Simulation summary

TASK run on Si3≡C• dangling bond near the SiO2/4H-SiC polar-face interfaces, model 3, depth 0.9 Å in the 4H-SiC, SiO2 on C-face (000-1), interface 2 (remark: one site in one model; the same calculation in HSE06 failed its lab check) finished: thermodynamic transition level ε(0/-1) relative to the 4H-SiC valence band maximum = 1.62 eV